DFT (PBE) gives Al4ZnMgO8 in F-43m, cubic an excess enthalpy over a mechanical mixture of Fd-3m MgAl2O4 and Fd-3m ZnAl2O4 of -1.649 meV atom⁻¹.